crystal & case & theory & remark & result \\
\hline
bare Cu(100) & reaction Ru(tmm)(CO)3 → Ru(tmm)(CO)2* + CO* (Ru(tmm)(CO)3 = tricarbonyl(trimethylenemethane)ruthenium), 1.01 nm² cell & RPBE//r²SCAN+rVV10 & not checked against measurements & reaction energy to the adsorbed products relative to the separated reactants (annealed surface) 0.32 eV \\
pristine Ru(0001) & reaction Hf(NMe2)4 → Hf(NMe2)3* + NMe2* (Hf(NMe2)4 = tetrakis(dimethylamido)hafnium) at a full inhibitor layer of butyltrihydroxysilane (bound by Si(nBu)(OH)3 → SiC4H11O3* + ½ H2; 5.1 per nm²), less one molecule per cell,, A = 1.57 nm², P = 10 Pa & transition-state theory on r²SCAN+rVV10 & not checked against measurements; from a constrained structure, not a true saddle; the reference layer relaxed to a lower form; with estimated vibrations & log10(ν / s⁻¹) of the reaction out of the adsorbed state at 250 °C 8.6; log10 of the rate constant from the adsorbed state in s⁻¹ at 250 °C -24.7 \\
amorphous HfO2 with 6.7 OH per nm² & trimethylindium adsorbed on a full inhibitor layer of aniline (bound by aniline + OH* → C6H6N* + H2O; 4.2 per nm²), 1.19 nm² cell & ωB97M-V//r²SCAN+rVV10 & not checked against measurements; one patch of a glass that a learned potential made & molecular ΔE_ads (negative for binding) -0.72 eV \\
bare TiN(100) & reaction CH3S* + H2 → MeSH + H* at a full inhibitor layer of methanethiol (bound by MeSH → CH3S* + ½ H2; 6.2 per nm²), 1.78 nm² cell, gas at 10 Pa & transition-state theory on optB88-vdW//r²SCAN+rVV10 & r2SCAN+rVV10 missed its lab check on layers' densities and losses & Arrhenius activation energy at 250 °C, relative to the adsorbed state 0.87 eV; log10 of the rate constant from the adsorbed state in s⁻¹ at 250 °C 4.4; lg(k_rev/s⁻¹), T = 250 °C 10.7; Arrhenius desorption energy E_des of the gaseous product, T = 250 °C 0.88 eV; decadic logarithm of the rate constant for release of the gaseous product from the surface in s⁻¹ at 250 °C 8.4; lg of the reactive collision probability at the surface at 250 °C -13.3 \\
methylated amorphous SiO2 as a model for SiOCH, with 2.8 Si–CH3 nm⁻² and 1.4 OH nm⁻² & reaction O-[C3H9Si]* + Si(NCO)4 → O-Si(NCO)3* + [C3H9Si]NCO at a full inhibitor layer of (dimethylamino)trimethylsilane (bound by SiMe3(NMe2) + H* → SiC3H9* + C2H7N; 0.7 per nm²), 1.45 nm² supercell & rev-vdW-DF2//r²SCAN+rVV10 & not checked against measurements; one patch of a glass that a learned potential made; the slab may have a lower form & apparent barrier (transition state vs. separated reactants) 1.75 eV; activation barrier from the adsorbed state 2.40 eV; energy change of reaction from isolated reactants to adsorbed products -0.66 eV; energy of the separated products relative to the separated reactants -0.35 eV \\
pristine W(110) & reaction C4H11Si* → C4H9* + H2Si* at a full inhibitor layer of butylsilane (bound by SiH3(nBu) → SiC4H11* + ½ H2; 4.7 per nm²), 1.48 nm² supercell & transition-state theory on r²SCAN+rVV10 & this method missed its lab check on layers' densities and losses; a higher saddle may lie on the way; the products may lie far above their lowest places; with estimated vibrations & lg(k_rev/s⁻¹), T = 250 °C 9.0 \\
a-WO3 with 4.1 OH/nm² (W native oxide model) & HfCl4 adsorbed on a full inhibitor layer of 3-hexyne (bound by hexyne + H* → C6H11*; 2.7 per nm²), 1.46 nm² supercell & rev-vdW-DF2//r²SCAN+rVV10 & not checked against measurements; one patch of a glass that a learned potential made & molecular ΔE_ads (negative for binding) -0.34 eV \\